DFT results

monoclinic Sc6S5(110) slab in C2/m, 15.5-Å-thick slab
functional: hybrid DFT (HSE06)
remark: doubtful: it includes the strain energy of another functional's geometry
surface formation energy: 1.16 J m⁻²

hexagonal Pd6Ge2S(10-10) slab in P-62m, 6.0-Å-thick slab
functional: HSE12s
remark: doubtful: it includes the strain energy of another functional's geometry
surface formation energy: 1.36 J m⁻²

orthorhombic Sr2Pb(001) slab in Pnma, 15.1-Å-thick slab
functional: DFT (LDA)
remark: doubtful: it includes the strain energy of another functional's geometry
surface formation energy: 0.70 J m⁻²

rhombohedral Ta3TiC4(11-20) slab in R-3m, 7.8-Å-thick slab
functional: hybrid DFT (HSE06)
remark: doubtful: it includes the strain energy of another functional's geometry
surface formation energy: 3.72 J m⁻²

monoclinic Sr2HfBiO6(010) slab in P21/c, 11.9-Å-thick slab
functional: r²SCAN+rVV10
surface formation energy: 0.89 J m⁻²

BaInGa2Ge in C2, (100) surface, 9.7 Å film
functional: DFT-PBEsol
surface formation energy: 0.55 J m⁻²

Zr3TaN2 in Cmcm, (010) surface, 11.0 Å film
functional: SevenNet-0 (machine-learned potential)
surface formation energy: 1.72 J m⁻²

tetragonal TaNi(001) slab in P4/nmm, 11.5-Å-thick slab
functional: DFT (r2SCAN)
surface formation energy: 3.50 J m⁻²

trigonal Mg3Ag2Ga4Al2(0001) slab in P-3m1, 12.2-Å-thick slab
functional: vdW-DF-cx
remark: doubtful: it includes the strain energy of another functional's geometry
surface formation energy: 0.90 J m⁻²

trigonal YAgS2(11-20) slab in P3m1, 4.0-Å-thick slab
functional: DFT (r2SCAN)
surface formation energy: 0.55 J m⁻²

tetragonal Sc3Ru2Cu(110) slab in P4/mmm, 4.5-Å-thick slab
functional: r²SCAN+rVV10
surface formation energy: 2.00 J m⁻²

CaY4Rh5 in P4/mmm, (101) surface, 10.0 Å film
functional: SevenNet-0 (machine-learned potential)
surface formation energy: 1.49 J m⁻²

monoclinic Ag7In3(110) slab in C2/m, 8.1-Å-thick slab
functional: BEEF-vdW
remark: doubtful: it includes the strain energy of another functional's geometry
surface formation energy: 0.69 J m⁻²

tetragonal Li3NbO4(100) slab in I4/mmm, 8.2-Å-thick slab
functional: DFT-PBEsol
surface formation energy: 0.44 J m⁻²

rhombohedral Rb2O(11-20) slab in R-3m, 8.3-Å-thick slab
functional: DFT-PBEsol
surface formation energy: 0.26 J m⁻²

tetragonal TiTa2Ru4Al(110) slab in P4/mmm, 8.7-Å-thick slab
functional: PET-MAD-S 1.6 (machine-learned potential)
surface formation energy: 2.56 J m⁻²

Sc2Te3 in R-3c, (0001) surface, 13.2 Å film
functional: optPBE-vdW
remark: doubtful: it includes the strain energy of another functional's geometry
surface formation energy: 0.13 J m⁻²

monoclinic InGa3Al2As6(100) slab in C2, 6.1-Å-thick slab
functional: DFT-PBEsol
surface formation energy: 0.77 J m⁻²

tetragonal ZrCo2Ni4(101) slab in I4/mmm, 11.0-Å-thick slab
functional: EAM (force field)
surface formation energy: 2.10 J m⁻²

monoclinic TaNi5(110) slab in C2/m, 12.8-Å-thick slab
functional: DFT (r2SCAN)
surface formation energy: 2.76 J m⁻²

Ga4BP5 in R3m, (11-20) surface, 7.4 Å film
functional: rMS-RPBEl
remark: doubtful: it includes the strain energy of another functional's geometry
surface formation energy: 0.53 J m⁻²

tetragonal CeTiGe(100) slab in I4/mmm, 4.0-Å-thick slab
functional: PET-OMat-S (machine-learned potential)
surface formation energy: 0.96 J m⁻²

tetragonal YPt3As(100) slab in I4mm, 8.0-Å-thick slab
functional: DFT (LDA)
remark: doubtful: it includes the strain energy of another functional's geometry
surface formation energy: 1.73 J m⁻²

hexagonal MgScGa(10-10) slab in P63/mmc, 4.1-Å-thick slab
functional: optB88-vdW
remark: doubtful: it includes the strain energy of another functional's geometry
surface formation energy: 1.51 J m⁻²

YCu2As2 in P-3m1, (11-20) surface, 6.0 Å film
functional: N12
remark: doubtful: it includes the strain energy of another functional's geometry
surface formation energy: 0.92 J m⁻²

tetragonal YCoRuGe2(100) slab in I-4m2, 6.1-Å-thick slab
functional: DFT-PBEsol
surface formation energy: 2.09 J m⁻²

tetragonal TiCuSb(001) slab in I4/mmm, 13.4-Å-thick slab
functional: r²SCAN+SOC
remark: doubtful: it includes the strain energy of another functional's geometry
surface formation energy: 0.80 J m⁻²

orthorhombic MgHg2Se3(100) slab in Imm2, 10.8-Å-thick slab
functional: SevenNet-0 (machine-learned potential)
surface formation energy: 0.23 J m⁻²

cubic Ta2Co6B(111) slab in Fm-3m, 16.9-Å-thick slab
functional: DFT (r2SCAN)
remark: doubtful
surface formation energy: 2.60 J m⁻²

triclinic FePdNi3(100) slab in P-1, 8.2-Å-thick slab
functional: HSE12s
remark: doubtful: it includes the strain energy of another functional's geometry
surface formation energy: 1.40 J m⁻²

tetragonal TiRh2Si(100) slab in I4/mmm, 5.9-Å-thick slab
functional: hybrid DFT (HSE06)
remark: doubtful: it includes the strain energy of another functional's geometry
surface formation energy: 2.45 J m⁻²

monoclinic Ca3Zn2Ge4(010) slab in C2/m, 8.4-Å-thick slab
functional: vdW-DF3-opt1
remark: doubtful: it includes the strain energy of another functional's geometry
surface formation energy: 0.96 J m⁻²